According to PBE, Ni2Si (space group Pnma, No. 62) has a D(E) averaged from about 0.4 eV below to about 0.4 eV above EF of 0.419 states/eV per atom.
According to WC, SnSbF (space group P-6m2) has a volume per atom of 20.5 Å3/atom.